Simulation summary

zincblende magnesium telluride, -1% strain applied along the [110] axis; r2SCAN; energy relative to the unstrained cell: 0.416 meV/atom; uniaxial stress, positive in tension: -0.395 GPa
silver tantalate (AgTaO₃) in #12, -0.8% (010) biaxial strain; PBEsol; energy relative to the unstrained cell: 1.013 meV/atom; mean in-plane stress, positive in tension: -1.420 GPa
CaFe₂Al₃ in #123, shear strain of +3.38% between the [110] and [001] directions; MACE-MPA-0 (machine-learned potential); energy relative to the unstrained cell: 4.067 meV/atom; shear stress: 2.456 GPa
MgCu₂GeSe₄ in #121, +1.5% strain applied along the [001] axis; r2SCAN; energy relative to the unstrained cell: 0.670 meV/atom; uniaxial stress, positive in tension: 0.642 GPa
caesium lead bromide (CsPbBr₃) in #63, +3.6% (010) biaxial strain; PBEsol; energy relative to the unstrained cell: 6.172 meV/atom; mean in-plane stress, positive in tension: 0.780 GPa
Rb₃TlCl₄ in #139, +1.5% (100) biaxial strain; rev-vdW-DF2; energy relative to the unstrained cell: 2.266 meV/atom; mean in-plane stress, positive in tension: 0.652 GPa
InSb-IV in Cmcm, +2.4% uniaxial strain along [001]; AM05 (remark: doubtful); energy relative to the unstrained cell: 3.200 meV/atom
Mg₂OS in #59, +1.6% (001) biaxial strain; PET-OMat-S (machine-learned potential); energy relative to the unstrained cell: 4.266 meV/atom; mean in-plane stress, positive in tension: 2.912 GPa
TeO3 in R-3c, -0.8% biaxial strain in the (10-10) plane; PET-MAD-S 1.6 (machine-learned potential); energy relative to the unstrained cell: 1.352 meV/atom; mean in-plane stress, positive in tension: -2.368 GPa
calcium monoaluminate (CaAl₂O₄) in #11, (001)-plane biaxial strain: +1.6%, cell clamped out of plane; rigid-ion Morse (force field); energy relative to the unstrained cell: 7.155 meV/atom; mean in-plane stress, positive in tension: 6.740 GPa
Al₂Se₅ in #87, -1% (001) biaxial strain; PBEsol; energy relative to the unstrained cell: 0.912 meV/atom; mean in-plane stress, positive in tension: -0.557 GPa
Cs₄ZnP₂ in #166, +1.6% (0001) biaxial strain; r2SCAN; energy relative to the unstrained cell: 2.131 meV/atom; mean in-plane stress, positive in tension: 0.480 GPa